| compound | case | functional | remark | result |
|---|---|---|---|---|
| TiO<sub>2</sub> (structure type: anatase) | (101) film at +2% biaxial strain, space group C2/m, the ideal anatase cell's axes | PBEsol | not checked against measurements | lattice parameter along the a axis 3.719 angstrom; b 3.845 angstrom; lattice parameter c 9.701 angstrom; V/f.u. 34.67 Å3; maximum deviation from 90° of the angles between lattice vectors 1.4 ° |
| NaCl-type GaN with Y substituting 33.3% of the cations | stress-free, one quasi-random Ga32Y16N48 cell | PBEsol | not checked against measurements | cell parameter a 4.546 angstrom |
| Ta,N-codoped polar orthorhombic Hf<sub>0.5</sub>Zr<sub>0.5</sub>O<sub>2</sub> (Pca2₁) with Ta on 3.12% of cation sites and N on 1.56% of anion sites | stress-free, one quasi-random Zr16Hf15TaO63N cell | r2SCAN+rVV10 | not checked against measurements | cell parameter a 5.249 angstrom; lattice parameter b 5.036 angstrom; lattice constant c 5.062 angstrom |
| Ruddlesden-Popper phase Ba<sub>3</sub>Hf<sub>2</sub>O<sub>7</sub> | stress-free, space group I4/mmm, the ideal Ruddlesden-Popper cell's axes a ≤ b | PBEsol | - | lattice parameter along the a axis 4.156 angstrom; b 4.156 angstrom; lattice parameter c 21.627 angstrom; V/f.u. 186.81 Å3 |
| zinc blende GaN with B on 6.25% of the cation sites | stress-free, one quasi-random Ga45B3N48 cell | PBEsol | not checked against measurements | cell parameter a 4.442 angstrom |
| wurtzite Al<sub>0.67</sub>Sc<sub>0.33</sub>N with 4.17% of the anions replaced by P | stress-free, one quasi-random Al32Sc16P2N46 cell | r2SCAN+rVV10 | not checked against measurements | cell parameter a 3.287 angstrom; lattice constant c 5.056 angstrom |
| Al<sub>0.67</sub>Sc<sub>0.33</sub>N in the sodium chloride structure with Mg occupying 2.08% of the cation positions and O occupying 2.08% of the anion positions | stress-free, one quasi-random Al31Sc16MgN47O cell | r2SCAN+rVV10 | not checked against measurements | cell parameter a 4.217 angstrom |
| rutile TiO<sub>2</sub> | (001) film strained 50% of the way to the lattice of RuO2, space group P42/mnm, the ideal rutile cell's axes a ≤ b | r2SCAN+rVV10 | not checked against measurements | lattice parameter along the a axis 4.525 angstrom; b 4.525 angstrom; lattice parameter c 2.977 angstrom; V/f.u. 30.47 Å3 |